At the ωB97M-V//ωB97X-D3(BJ) level, the gas-phase dissociation Nb(NEt2)2⁻ → Nb(NEt2) + NEt2⁻ (remark: not checked against measurements) shows a reaction energy for dissociation at 0 K of 3.32 eV.